Computed values

[GGA-PBEsol] TaAs2 (C2/m), neutral P interstitial, 36-atom cell, As-rich: formation energy = 4.1 eV
[PBEsol+D3(BJ)] In₃P₂As (Pm, #6), neutral In interstitial, 24-atom cell, μi = μi(pure element) (remark: doubtful: it includes the strain energy of another functional's geometry): formation energy = 2.6 eV